At the ωB97M-V/SMD//B3LYP-D4 level, the second intermediate in the aqueous cleavage of the Ti-O bond of Ti(OH)3-OSi(OH)3 (a cluster model of a silicate of Ti) by HF (3 further explicit waters, etchant at 1 mol/L, a path on which the metal first binds the new group; at this point: with the bond whole and a new group other than water on the metal) shows a Wiberg index of the scissile Ti–O bond to the leaving group of 0.11.
According to ωB97M-V/SMD//B3LYP-D4, INT2 of the aqueous Ti–O bond cleavage in the Ti(OH)3–OTi(OH)3 cluster (TiO2 model) by HF2⁻ with NH4⁺ (3 further explicit waters, etchant at 1 mol/L, its parts already together, a path on which the metal first binds the new group; at this point: with the bond whole and a new group other than water on the metal) has a Wiberg index of the scissile Ti–O bond to the leaving group of 1.2.